Computed values

| crystal | symmetry | system | theory | remark | result |
|---|---|---|---|---|---|
| lanthanum manganese oxide (La$_3$MnO$_6$) | Cmc2$_1$ | - | r2SCAN+U | without LO-TO splitting | ω$_{max}$(Γ) 607 1/cm |
| intermetallic Pt$_3$In$_7$ | Im$\bar{3}$m | conduction-band electrons | HSE06 + SOC | - | Seebeck coefficient α for a doping density of 1e+18/cm³ at 300 K 1 μV/K; Seebeck coefficient α for a doping density of 1e+19/cm³ at 300 K 1 μV/K; Seebeck coefficient α for a doping density of 1e+20/cm³ at 300 K 0 μV/K; Seebeck coefficient α for a doping density of 1e+21/cm³ at 300 K 2 μV/K |
| Bi1 Ca4 N1 Te1 | Cmcm | temp. 300 K | r2SCAN+rVV10 | - | lattice contribution to the thermal conductivity parallel to a 3.9 W/m-K; κ$_L$,b 2.3 W/m-K; κ$_{ph}$ ∥ c 3.9 W/m-K |
| titanium aluminum carbide (Ti$_3$AlC$_2$) | P6$_3$/mmc | - | r2SCAN + SOC | The undoped crystal's own electrons and holes change the coefficient by 10 μV/K or more up to 10²¹ per cm³ at 300 K, up to 10²¹ at 600 K and up to 10²¹ at 900 K, and the second set's often at heavier doping and lower temperature too. Those values hang on the overlap, and on giving electrons and holes the same relaxation time. r2SCAN can close a real gap. HSE06 gives these bands no gap | intrinsic electrical conductivity in the a direction divided by the relaxation time at 300 K 300 ×10¹⁸ per Ω m s; intrinsic electrical conductivity in the a direction divided by the relaxation time at 600 K 310 ×10¹⁸ per Ω m s; intrinsic electrical conductivity in the a direction divided by the relaxation time at 900 K 310 ×10¹⁸ per Ω m s |